| compound | space group | system | functional | remark | result |
|---|---|---|---|---|---|
| AsNb$_{3}$S$_{6}$ | #11 | - | r²SCAN | - | D(E) averaged from about 0.4 eV below to about 0.4 eV above E$_{F}$ 0.433 states/eV per atom |
| hafnium tin zinc nitride (HfSnZnN) | #63 | - | SOGGA11 | - | D(E) averaged from about 0.4 eV below to about 0.4 eV above E$_{F}$ 0.357 states/eV per atom |
| Cr-Pd-Ag compound CrPd$_{9}$Ag$_{2}$ | #123 | lithium substituting for palladium (site 1 of 4), site fraction 1/18 | GAM | not the ground state | D(E) averaged from about 0.4 eV below to about 0.4 eV above E$_{F}$ 0.980 states/eV per atom; spin polarisation in the vicinity of the Fermi level 25.89 %; total spin magnetic moment of the cell 6.372 Bohr magnetons; largest single-site spin moment (m$_{max}$) 3.240 Bohr magnetons |
| niobium gallium carbide MAX phase | #194 | bromine substituting for carbon, site fraction 1/8 | HSE06 | - | D(E) averaged from about 0.4 eV below to about 0.4 eV above E$_{F}$ 0.363 states/eV per atom |
| zirconium zinc nitride (Zr$_{4}$ZnN$_{3}$) | #194 | magnesium substituting for zinc, site fraction 1/6 | r²SCAN+rVV10 | - | D(E) averaged from about 0.4 eV below to about 0.4 eV above E$_{F}$ 0.386 states/eV per atom |
| As$_{2}$Sc$_{7}$Te$_{2}$ | #44 | neutral tellurium vacancy defect (7-fold site), 33-atom supercell | HSE06 | doubtful: the average over energy may be far from the value at the Fermi level itself, and can even change the other way | D(E) averaged from about 0.4 eV below to about 0.4 eV above E$_{F}$ 0.577 states/eV per atom |
| Ca-Ir-Zn-Ga compound Ca$_{2}$Ir$_{3}$ZnGa$_{4}$ | #115 | mercury substituting for gallium (site 2 of 3), site fraction 1/16 | SG4 | - | D(E) averaged from about 0.4 eV below to about 0.4 eV above E$_{F}$ 0.457 states/eV per atom |
| Hf-Pt-Ga compound Hf$_{4}$PtGa$_{3}$ | #25 | neutral gallium on the platinum site, 32-atom supercell | r²SCAN | - | D(E) averaged from about 0.4 eV below to about 0.4 eV above E$_{F}$ 0.554 states/eV per atom |
| Ti-Ta-Pt compound TiTa$_{5}$Pt$_{2}$ | #115 | - | r²SCAN | - | D(E) averaged from about 0.4 eV below to about 0.4 eV above E$_{F}$ 0.778 states/eV per atom |
| tetragonal CuO$_{2}$Sr | - | - | GGA-PBEsol | - | D(E) averaged from about 0.4 eV below to about 0.4 eV above E$_{F}$ 0.210 states/eV per atom |
| titanium selenide (Ti$_{5}$Se$_{4}$) | #87 | - | optB86b-vdW | - | D(E) averaged from about 0.4 eV below to about 0.4 eV above E$_{F}$ 0.795 states/eV per atom |
| tantalum cadmium sulfide (Ta$_{11}$CdS$_{24}$) | #189 | - | LDA | - | D(E) averaged from about 0.4 eV below to about 0.4 eV above E$_{F}$ 0.484 states/eV per atom |
| Ti-Rh compound Ti$_{2}$Rh | #139 | silver substituting for rhodium, site fraction 1/9 | r²SCAN | - | D(E) averaged from about 0.4 eV below to about 0.4 eV above E$_{F}$ 0.597 states/eV per atom |
| titanium zinc cobalt nitride (Ti$_{6}$Zn$_{5}$CoN$_{2}$) | #74 | dopants on mutually distant sites | LDA | - | D(E) averaged from about 0.4 eV below to about 0.4 eV above E$_{F}$ 0.786 states/eV per atom |
| calcium nickel silicide (CaNi$_{3}$Si$_{2}$) | #191 | strontium substituting for calcium, site fraction 1/6 | r²SCAN+rVV10 | - | D(E) averaged from about 0.4 eV below to about 0.4 eV above E$_{F}$ 0.524 states/eV per atom |
| chromium tungsten nitride (CrWN$_{2}$) | #8 | - | HSE06 | - | D(E) averaged from about 0.4 eV below to about 0.4 eV above E$_{F}$ 0.214 states/eV per atom; largest single-site spin moment (m$_{max}$) 2.929 Bohr magnetons |
| Hf$_{2}$STe$_{3}$ | #6 | antimony substituting for tellurium (site 2 of 3), site fraction 1/12 | rVV10 | - | D(E) averaged from about 0.4 eV below to about 0.4 eV above E$_{F}$ 0.293 states/eV per atom |
| Ag2RhCl6 | #148 | point defect O_i⁰, supercell size: 36 atoms | r²SCAN+D3(BJ) | - | D(E) averaged from about 0.4 eV below to about 0.4 eV above E$_{F}$ 0.649 states/eV per atom |
| Pd-W-Al compound Pd$_{15}$WAl$_{32}$ | #229 | - | AM05 | doubtful | D(E) averaged from about 0.4 eV below to about 0.4 eV above E$_{F}$ 0.375 states/eV per atom |
| Ni-Cu-Al compound Ni$_{4}$Cu$_{3}$Al$_{7}$ | #38 | cadmium substituting for copper (site 2 of 3), 8.33% Cd-doped | GGA-PBEsol | - | D(E) averaged from about 0.4 eV below to about 0.4 eV above E$_{F}$ 0.282 states/eV per atom |
| Ba-Mn-Al compound BaMn$_{2}$Al$_{9}$ | #191 | tin substituting for aluminum (2-fold site), 11.1% Sn-doped | optB86b-vdW | - | D(E) averaged from about 0.4 eV below to about 0.4 eV above E$_{F}$ 0.498 states/eV per atom; spin polarisation in the vicinity of the Fermi level -30.62 %; total spin magnetic moment of the cell 2.234 Bohr magnetons; largest single-site spin moment (m$_{max}$) 1.128 Bohr magnetons |
| lithium palladium antimonide (Li$_{2}$PdSb) | #216 | neutral lithium vacancy defect (next to 4 Li and 4 Pd), 32-atom supercell | WC | - | D(E) averaged from about 0.4 eV below to about 0.4 eV above E$_{F}$ 0.344 states/eV per atom |
| C$_{3}$GeSi$_{3}$Sn | #1 | neutral tin interstitial, 32-atom supercell | LDA | - | D(E) averaged from about 0.4 eV below to about 0.4 eV above E$_{F}$ 0.147 states/eV per atom |
| Ni3Al8 | C2/m | Au substituting for Ni (next to 12 Al), 1 in 9 | LDA | - | D(E) averaged from about 0.4 eV below to about 0.4 eV above E$_{F}$ 0.471 states/eV per atom |
| Br$_{4}$Cs$_{2}$F$_{2}$Ta | #12 | neutral tantalum interstitial, 36-atom supercell | vdW-DF2 | - | D(E) averaged from about 0.4 eV below to about 0.4 eV above E$_{F}$ 0.304 states/eV per atom |
| hafnium titanium silicide (HfTi$_{3}$Si$_{4}$) | #26 | - | optB88-vdW | - | D(E) averaged from about 0.4 eV below to about 0.4 eV above E$_{F}$ 0.394 states/eV per atom |
| CdO (cadmium oxide) | #225 | - | GGA-PBEsol | - | D(E) averaged from about 0.4 eV below to about 0.4 eV above E$_{F}$ 0.295 states/eV per atom |
| MgWPd6 | P4/mmm | neutral Mg vacancy, 32-atom cell | r²SCAN | - | D(E) averaged from about 0.4 eV below to about 0.4 eV above E$_{F}$ 0.448 states/eV per atom |
| Mg-Pd-Au-Bi compound Mg$_{2}$Pd$_{4}$AuBi | #166 | neutral gold vacancy defect, 32-atom supercell | HSE06 | - | D(E) averaged from about 0.4 eV below to about 0.4 eV above E$_{F}$ 0.310 states/eV per atom |
| Au-Al compound AuAl$_{7}$ | #225 | - | HSE12s+SOC | doubtful | D(E) averaged from about 0.4 eV below to about 0.4 eV above E$_{F}$ 0.309 states/eV per atom |
| Ti-V-Mn compound TiV$_{2}$Mn | #71 | neutral vanadium on the manganese site, 36-atom supercell | GGA-PBEsol | - | D(E) averaged from about 0.4 eV below to about 0.4 eV above E$_{F}$ 1.083 states/eV per atom |
| Hf6CoSe2 | P31m | Br substituting for Se, 1 in 6 | rev-vdW-DF2 | - | D(E) averaged from about 0.4 eV below to about 0.4 eV above E$_{F}$ 0.650 states/eV per atom |